DFT results

We ran r2SCAN+rVV10 on O2 adsorbed on hydroxylated monoclinic ZrO2(-111), with 2.3 terminal OH, 2.3 bridging OH and 2.3 H2O per nm² (adsorbed as the whole molecule, 0.75 per square nanometre) and found that its shortest bond from adsorbate O to surface Zr is 2.83 Å and its largest change in O-O bond length on adsorption is 0.000 Å.